{"formula": "WN18", "sg": "No. 147", "xc": "r2SCAN meta-GGA", "r2SCAN high-frequency relative permittivity": 3.31}
{"formula": "Be8Se9", "sg": "No. 8", "xc": "r2SCAN+rVV10", "D_calc [g/cm^3]": 4.27, "E_compound − E_competing phases [meV per atom]": 45, "cohesive energy per atom [eV per atom]": 4.10}
{"formula": "cubic double perovskite TaScBa2O6", "xc": "r2SCAN meta-GGA", "bulk modulus [GPa]": 163}
{"formula": "Mo2SrO7(01-12) slab", "sg": "No. 166", "xc": "r2SCAN meta-GGA", "cation-site H2O adsorption energy [eV]": -0.85, "cation-site NH3 adsorption energy [eV]": -0.83, "E_ads(H2O) − E_ads(NH3) on a metal or metalloid ion [eV]": -0.02}
{"formula": "ordered Zn5In0.5Ga1.5O8", "sg": "No. 10", "xc": "r2SCAN meta-GGA", "atomic volume [Å3/atom]": 12}
{"formula": "RbY3Zr2O9", "sg": "P21/m", "xc": "DFT (PBEsol)", "bulk modulus [GPa]": 126}
{"formula": "beta-TeO3(11-20) slab", "xc": "r2SCAN meta-GGA", "surface energy per unit area [J/m^2]": 1.4}
{"formula": "Ti2TaN3", "sg": "P-3m1", "xc": "r2SCAN meta-GGA", "atomic volume [Å3/atom]": 10}
{"formula": "Cr3Mg2N5", "sg": "No. 166", "case": "V(N) (q = 0) defect", "xc": "r2SCAN meta-GGA", "vacancy-induced change in total magnetic moment [μ_B]": 2.27}
{"formula": "V5B6", "sg": "Pmma", "xc": "r2SCAN meta-GGA", "magnetic moment per atom [Bohr magnetons per atom]": 0.0}
{"formula": "Gd3O(CO3)3(OH)", "sg": "No. 159", "xc": "PBEsol, at the ground state's structure", "Ce(III) 5d level depth below EC (est.) [eV]": 0.86}
{"formula": "Cs5Ge3(100) slab", "sg": "No. 5", "xc": "r2SCAN meta-GGA", "surface energy per unit area [J/m^2]": 0.1}
{"formula": "ordered Cd0.5Zn0.5Te(120) slab", "sg": "No. 33", "xc": "r2SCAN+rVV10", "surface energy per unit area [J/m^2]": 0.4}
{"formula": "BeTe", "sg": "No. 186", "xc": "HSE06 hybrid DFT", "atomic volume [Å3/atom]": 22}
{"formula": "Pt3Cs2", "sg": "No. 166", "xc": "r2SCAN meta-GGA", "remark": "the magnetic order is undecided", "maximum local magnetic moment [μ_B]": 0.28, "saturation magnetization [T]": 0.00, "absolute value of the spin polarization at EF [%]": 0.00, "energy change from FM to the most stable non-FM ordering [meV per magnetic atom]": -0.3}
{"formula": "SnPbCo2W2Ta2", "sg": "No. 139", "xc": "r2SCAN meta-GGA", "D_calc [g/cm^3]": 13.55, "E_compound − E_competing phases [meV per atom]": 133, "cohesive energy per atom [eV per atom]": 5.94, "DOS at EF [per eV per atom]": 0.33}
{"formula": "AgAu2Al6", "sg": "P-3m1", "case": "(01-12) surface", "xc": "r2SCAN meta-GGA", "surface energy per unit area [J/m^2]": 1.2}
{"formula": "Bi5La3O12", "sg": "No. 1", "xc": "r2SCAN+U", "magnetic moment per atom [Bohr magnetons per atom]": 0.0}
{"formula": "Ga3Y14NaS12", "sg": "No. 8", "xc": "r2SCAN meta-GGA", "atomic volume [Å3/atom]": 22}
{"formula": "Sr3LaTa3O13", "sg": "No. 1", "xc": "r2SCAN meta-GGA", "bulk modulus [GPa]": 136}
{"formula": "CoLaGe(001) slab", "sg": "No. 129", "xc": "DFT (PBEsol)", "WF [eV]": 2.1}
{"formula": "CsCdP", "sg": "Cmcm", "xc": "r2SCAN meta-GGA", "E_f [eV per atom]": -0.4}
{"formula": "Li2Ru4Ga3", "sg": "I4/mmm", "xc": "r2SCAN+rVV10", "E_f [eV per atom]": -0.1}
{"formula": "CoSbSe", "sg": "No. 61", "xc": "HSE06 hybrid DFT", "calculated minimum direct energy gap [eV]": 1.11}
{"formula": "Zr5In7Ga5Sn3", "sg": "F222", "xc": "r2SCAN meta-GGA", "D_calc [g/cm^3]": 7.90, "E_compound − E_competing phases [meV per atom]": 37, "cohesive energy per atom [eV per atom]": 3.84, "DOS at EF [per eV per atom]": 0.22}
{"formula": "MnNiCa3O6(11-20) slab", "sg": "No. 167", "xc": "r2SCAN+U", "cation-site CO adsorption energy [eV]": -0.47}
{"formula": "Ta2Re", "sg": "I4/mmm", "case": "(110) surface", "xc": "r2SCAN meta-GGA", "WF [eV]": 4.7}
{"formula": "Ga3ZnAg4O8", "sg": "No. 166", "xc": "r2SCAN meta-GGA", "atomic volume [Å3/atom]": 12}
{"formula": "Bi2Au5Sb4(0001) slab", "sg": "No. 164", "xc": "r2SCAN+D4", "surface energy per unit area [J/m^2]": 0.4}
{"formula": "ScTlS2(0001) slab", "sg": "No. 166", "xc": "r2SCAN+rVV10", "valence band maximum below the vacuum level [eV]": 4.3}
{"formula": "Pt3Mg(112) slab", "sg": "No. 139", "xc": "r2SCAN+rVV10", "WF [eV]": 4.8}
{"formula": "high-temperature clinoenstatite (MgSiO3)", "sg": "No. 15", "case": "(110) surface", "xc": "r2SCAN meta-GGA", "surface energy per unit area [J/m^2]": 1.1}